First-principles data

When the (11-20) surface of Pb3S2Se [P-3m1] (4.2 Å film) is calculated with LAK (remark: doubtful: it includes the strain energy of another functional's geometry), the surface energy is 0.18 J/m2.
When PtNiAl2(1 0 0) surface [I4/mmm, no. 139] (8.3 Å film) is calculated with DFT (PBEsol), the surface energy is 1.50 J/m2.
We ran EAM (force field) on the (110) surface of AuPt [P4/mmm] (5.9 Å film) and found that its surface energy is 0.88 J/m2.
We ran DFT-LDA on the (010) surface of Pt2GeSi [P21/m] (5.5 Å film) (remark: doubtful: it includes the strain energy of another functional's geometry) and found that its surface energy is 1.56 J/m2.
We ran PET-OMAD-S (machine-learned potential) on TiAl2(1 0 0) surface [Cmmm, no. 65] (3.9 Å film) and found that its surface energy is 1.86 J/m2.
We ran DFT (PBE) on Ni3Zn2Al(1 0 1) surface [P4/mmm, no. 123] (8.0 Å film) and found that its surface energy is 1.79 J/m2.
We ran CHGNet 0.3.0 (machine-learned potential) on Mn3Sn(0001) surface [P63/mmc, no. 194] (6.4 Å film) and found that its surface energy is 1.13 J/m2.
We ran DFT (PBEsol) on Zn3S2Se(11-20) surface [P3m1, no. 156] (5.8 Å film) and found that its surface energy is 0.50 J/m2.
We ran MACE-MPA-0 (machine-learned potential) on HfSnO4(1 0 0) surface [P-421m, no. 113] (4.8 Å film) and found that its surface energy is 1.07 J/m2.
When BaHfO2(11-20) surface [R3m, no. 160] (5.5 Å film) is calculated with DFT (PBEsol), the surface energy is 0.21 J/m2.
We ran DFT (r2SCAN) on a (0 0 1)-oriented surface of stishovite (silica) [P42/mnm, no. 136] (8.0 Å film) and found that its surface energy is 2.81 J/m2. Experiment gives SiO2 (phase not stated) a mean surface energy of 0.287 J/m² (surface free energy in vacuo).
We ran PET-OMat-S (machine-learned potential) on tetragonal diplatinum silicide(1 0 0) surface (7.9 Å film) and found that its surface energy is 1.45 J/m2.